DFT results

## Al(CH3)I2* → Al(CH3)I* + I* on Mo(110)
rev-vdW-DF2 results
remark: this method missed its lab check; the path may not begin at the reactant's pose
energy of the transition state relative to the gas-phase reactant: -0.92 eV